Computed values

Compound	Symmetry	Case	Method	Remark	Net moment [μB per atom]
LaOs3Pb2	P6/mmm	-	RPBE	doubtful	0.10
NaGdGa6	P4/mmm	-4.5% biaxial strain in the (110) plane, other dimensions held	DFT-PBE	-	0.87